Calculated properties

O2 adsorbed on Ru(0001) precovered with 1.9 chd per nm², 1.59 nm² cell, chd: 1,3-cyclohexadiene / rev-vdW-DF2 (remark: this method missed its lab check on clean surfaces; an adsorbed state may be short-lived; only a state on top of the layer, and a chemisorbed one may have been missed) / adsorption energy (negative if bound): -0.32 eV
CF3COOH on amorphous Si2N2O with NH2, OH and NH surface densities of 1.7, 3.4 and 3.4 nm⁻², not dissociated, surface concentration 0.85E14 cm-2 / rev-vdW-DF2//r²SCAN+rVV10 (remark: not checked against measurements; one small patch, and a learned potential made the glass; the surface is metastable, as it has a lower form; at best metastable, as a reacted form is lower in r2SCAN+rVV10) / adsorption energy (negative if bound): -0.92 eV
BCl3 adsorbed on amorphous SiO2 with 4.1 Si-CH3 per nm², coverage 0.69 per nm², intact / ωB97M-V//r²SCAN+rVV10 (remark: not checked against measurements; one small patch, and a learned potential made the glass; at best metastable, as a reacted form is lower in r2SCAN+rVV10) / adsorption energy (negative if bound): -0.52 eV
TiBr4 on the silicon-terminated (021) surface of C49-phase TiSi2 (lattice parameters a < c < b) / r²SCAN+rVV10//rev-vdW-DF2 (remark: the same calculation in rev-vdW-DF2 missed its lab check; some starts fell apart, so it may be short-lived) / adsorption energy (negative if bound): -0.53 eV / formation energy (against Ti(s), HBr(g) and H2(g)): -5.70 eV
acetic acid adsorbed on Si(111), with one CH3 on each top Si atom, coverage 0.87 per nm², intact / HSE06-D3//r²SCAN+rVV10 (remark: not checked against measurements) / adsorption energy (negative if bound): -0.24 eV
Si(OEt)4 adsorbed on bare InP(110), coverage 0.68 per nm², intact / HSE06-D3//r²SCAN+rVV10 (remark: the same calculation in r2SCAN+rVV10 missed its lab check) / adsorption energy (negative if bound): -1.58 eV
atomic N adsorbed on amorphous Al2O3 with 7.2 OH per nm², coverage 0.90 per nm² / r²SCAN+rVV10 (remark: not checked against measurements; one small patch, and a learned potential made the glass; the surface is metastable, as it has a lower form; at best metastable, as a reacted form is lower in r2SCAN+rVV10; a bond of the surface opens) / adsorption energy (negative if bound): -0.99 eV / adsorption energy (against half a free N2 molecule): 3.80 eV
Hf(OiPr)4 adsorbed on β-Si3N4(0001) with 6.0 NH2 and 6.0 NH per nm², not dissociated, surface concentration 0.67E14 cm-2 / r²SCAN+rVV10 (remark: not checked against measurements; counts from the monomer, though the vapour can be largely dimers) / adsorption energy (negative if bound): -1.47 eV
CH3I adsorbed on Ni/Si-terminated NiSi(111) / rev-vdW-DF2 (remark: this method missed its lab check) / adsorption energy (negative if bound): -0.63 eV / formation energy (against CH4(g), HI(g) and H2(g)): 0.03 eV
SiBr3N(CH3)2 surface species on an MoSi2(112) slab (tetragonal, Si-terminated) / optB88-vdW//rev-vdW-DF2 (remark: the same calculation in rev-vdW-DF2 missed its lab check) / adsorption energy (negative if bound): -1.11 eV / formation energy (against CH4(g), NH3(g), SiH4(g), HBr(g) and H2(g)): -2.19 eV
W(CO)6 adsorbed on hydroxylated m-ZrO2(-111), 4.5 bridging OH nm⁻², not dissociated, surface concentration 0.75E14 cm-2 / rev-vdW-DF2//r²SCAN+rVV10 (remark: not checked against measurements) / adsorption energy (negative if bound): -0.52 eV
H2O on clean GaSb(110), not dissociated, surface concentration 0.63E14 cm-2 / r²SCAN+rVV10 (remark: this method missed its lab check) / adsorption energy (negative if bound): -0.83 eV